formula, space group, system, method, remark, net spin magnetic moment per cell [Bohr magnetons], maximum site-projected spin moment [Bohr magnetons]
antifluorite Mg2Si, -, "neutral vacancy on the silicon sublattice, 48 atoms per supercell", LAK, -, 2, 0.026
orthorhombic AgCNS, -, "vanadium substituting for silver, 1 out of 8", r2SCAN meta-GGA, -, 4.001, 2.738
ordered AlAs0.25Sb0.75, "P3m1, No. 156", "neutral vacancy on the antimony sublattice (site 2 of 3), 72 atoms per supercell", r²SCAN+D3(BJ), "doubtful: the moment doesn't fit the electron count, so bands are partly filled on this k-mesh", 0.500, 0.059
NaCu2H2Se2O10, "C2/m, No. 12", "neutral vacancy on the oxygen sublattice (site 1 of 4), 34 atoms per supercell", DFT-LDA, doubtful, 0.250, 0.251
BaBS3, "P1, No. 1", "yttrium substituting for barium (10-fold site), 1 out of 6", AM05, "doubtful: the moment doesn't fit the electron count, so bands are partly filled on this k-mesh", 0.852, 0.095
CdIn2S2Se2, C2, "neutral In vacancy (site 1 of 2), 35-atom cell", PBEsol+D3(BJ), -, 1, 0.207
corundum-type In2O3, R-3c, "Li substituting for In, 25% Li", vdW-DF-cx, -, 2, 0.369
perovskite CsCaH3, Pm-3m, "neutral Ca vacancy, 40-atom cell", DFT (PBEsol), -, 2, 0.076
CsTlTe, "P3m1, No. 156", "zinc substituting for thallium, 1 out of 9", r2SCAN meta-GGA, doubtful, 0.499, 0.044
Ba3In2O5Cl2, "I4/mmm, No. 139", "neutral vacancy on the chlorine sublattice, 24 atoms per supercell", r2SCAN meta-GGA, doubtful, 0.375, 0.015
MgAs2O6, "P-31m, No. 162", "neutral vacancy on the arsenic sublattice, 27 atoms per supercell", DFT (PBEsol), -, 5, 0.563
LiNbO3-type LiTaO3, -, "platinum substituting for lithium, 1 out of 8", DFT (PBEsol), -, 1, 0.562
thortveitite (Sc2Si2O7), -, "hydrogen substituting for oxygen (site 3 of 3), 1 out of 21", r2SCAN meta-GGA, -, 1, 0.280
moissanite-6H (SiC), -, "molybdenum substituting for silicon (site 3 of 3), 1 out of 24", mBEEF, -, 2, 1.599
palmierite-type Ba3Nb2O8, -, "hafnium substituting for niobium, 1 out of 4", r²SCAN+D3(BJ), -, 1, 0.235
GaBP2, "P-4m2, No. 115", "neutral hydrogen in an interstitial position, 32 atoms per supercell", r2SCAN meta-GGA, -, 1, 0.292